Computed values

[Al(HCO3)(OH)(H2O)4]⁺ in aqueous solution, octahedral, singlet, ligand bound by 1 O, protonated at O; ligand, in any protonation state: carbonate by ωB97M-V/SMD//B3LYP-D4 with no outer waters => Al–O(ligand) Wiberg bond index 0.42, Wiberg bond order of the Al–hydroxide bond 0.59, WBI_min(Al–OH2) 0.33, WBI_max(Al–OH₂) 0.35
[Al(NO3)(OH)(H2O)4]⁺ in aqueous solution, octahedral, singlet, ligand bound by 1 O; ligand, in any protonation state: nitrate by ωB97M-V/SMD//B3LYP-D4 with no outer waters => Al–O(ligand) Wiberg bond index 0.38, Wiberg bond order of the Al–hydroxide bond 0.59, WBI_min(Al–OH2) 0.34, WBI_max(Al–OH₂) 0.36